First-principles data

Calculations on monoclinic CuNi2Te6 [#12] with r2SCAN+D3(BJ) yield a formation energy from the elements of -0.2 eV/atom.
With rMS-RPBEl, we obtain for Al substituting for Ni (6-fold site) in ScNi5 [P6/mmm] (10% Al) a mean density of states in a window of roughly ±0.4 eV centred on E_F of 0.947 states/eV per atom, a DOS spin polarization near E_F of -21.47 % and a largest local spin magnetic moment μ_spin of 0.315 Bohr magnetons.
Calculations on tetragonal ZrLaSi [#129] with PET-MAD-S 1.6 (machine-learned potential) yield a frequency of the lowest Γ-point optical mode (negative values denote imaginary frequencies) of 74.87 cm-1.
With PET-OMAD-S (machine-learned potential), we obtain for RuPt5Pd4 [P4/mmm] (remark: without LO-TO splitting) an ω_max(Γ) of 225 cm-1.
With DFT-LDA, we obtain for a (010) film of Ag2PdF4 (about 9 Å thick (on the ordered crystal's own axes), with Br for the outermost F) an electron affinity (EA) of 4.9 eV.
Calculations on a neutral iron-on-iridium antisite defect in tetragonal IrFe7 [#139] (32-atom supercell, Fe-rich conditions) with r2SCAN meta-GGA yield a defect formation energy of 0.0 eV.
With MGGAC, we obtain for neutral interstitial aluminum in monoclinic Al3Ga3PAs5 [#6] (24-site supercell) a calculated width of the largest electronic gap close to E_F of 0.953 eV and a calculated occupied-unoccupied gap of 0.000 eV.
With r2SCAN meta-GGA, we obtain for scandium-site lead in rhombohedral ScCsS2 [#166] (substitution level 1/7) a total spin magnetic moment of the cell of 1 Bohr magnetons and a largest local spin magnetic moment μ_spin of 0.152 Bohr magnetons.
With SevenNet-l3i5 (machine-learned potential), we obtain for the (010) facet of monoclinic ZnCd2Mg2S5 [#8] (film thickness 6.0 Å) a surface energy γ of 0.5 J/m2.
Calculations on a neutral Cd vacancy (site 1 of 6) in Cd8S7Se [Pmm2] (32-atom cell, from the pure elements) with PET-OMat-S (machine-learned potential) yield a defect formation energy of 3.7 eV.
Calculations on Zr2CrZn [P4/mmm] with r2SCAN meta-GGA yield a mean density of states in a window of roughly ±0.2 eV centred on E_F of 1.059 states/eV per atom and a mean magnitude of the group velocity on the Fermi surface of 2.965 10⁵ m/s.
Calculations on hafnium-site titanium in cubic Cr4ZrHf [#216] (substitution level 1/4) with BLYP yield a mean density of states in a window of roughly ±0.4 eV centred on E_F of 0.901 states/eV per atom.